DFT results

B3LYP-D4/C-PCM gives the first transition state in the aqueous oxidation of the Ga-P bond of Ga(OH)2(H2O)-PH2 (a cluster model of GaP) by H2O2 (3 further explicit waters, etchant at 1 mol/L, multistep oxidation; at this point: Ga-O forms and 2 H transfers) a Ga–P_LG distance (LG: leaving group) of 2.339 Å, a modulus of the imaginary frequency ω_i of 1074 cm⁻¹, a forming Ga–O bond distance of 2.135 Å and a forming bond–leaving group bond angle of 94 deg.